DFT results

Calculations on In2Sb2S3Te3 in R-3m with DFT-LDA yield an E_f of -0.34 eV atom⁻¹.

Calculations on NbTaSnO6 in Cm ((001) in-plane biaxial strain of +1%) with HSE06 hybrid DFT yield a lowest zone-center optical phonon frequency (negative if imaginary) of -75.06 1/cm.

Calculations on CuIn4AlS8 in P-42m with GGA-PBEsol (remark: doubtful) yield a static εr of 11.2.

With LDA (VWN), we obtain for PdTiZr in Cmcm a density of states within about 0.4 eV of the Fermi energy of 0.810 states/eV per atom.

With rMS-RPBEl, we obtain for ordered K0.2Na0.8I in R-3m a conduction-band effective mass of 0.33 m₀.

Calculations on Ta2AlLuO8 in Cmmm with GGA-PBEsol yield a static εr of 64.1.

Calculations on AgNi3Ru2 in P4/mmm with vdW-DF-cx yield a theoretical band gap Eg of 0.00 eV.

Calculations on GaInF4 in C2/c with HSE06 hybrid DFT yield a V/N of 14.9 A^3/atom.

Calculations on ordered LiSe0.75S0.25 in P3m1 with MACE-MPA-0 (machine-learned potential) yield an E_f of -0.88 eV atom⁻¹.

With GGA-PBEsol, we obtain for TaLaO4 in P2/c a Hill-averaged shear modulus GH of 63.32 GPa, a modulus of elasticity (Hill average) of 166.2 GPa, a Poisson's ratio (Voigt–Reuss–Hill average) of 0.312, a polycrystalline longitudinal elastic wave velocity vl of 5.442 km/s and a vt (polycrystal) of 2.843 km/s.

With HISS, we obtain for Ta2V2WMo in P4mm a density of states within about 0.2 eV of the Fermi energy of 0.792 states/eV per atom.

With r²SCAN+SOC, we obtain for Ta2Pd3 in Fmmm a density of states within about 0.4 eV of the Fermi energy of 0.657 states/eV per atom.

Calculations on Ti3TaN2 in Imm2 with r2SCAN meta-GGA yield an E_f of -1.31 eV atom⁻¹.

Calculations on PbTi8Ge3 in Imm2 (7.5 GPa) with PET-MAD-S 1.6 (machine-learned potential) yield a V/N of 15.7 A^3/atom.

Calculations on HgCN2 in P2_1/c with HSE06 hybrid DFT yield a theoretical band gap Eg of 3.20 eV.

With HISS, we obtain for HfPd6Zn in P4/mmm a theoretical band gap Eg of 0.00 eV.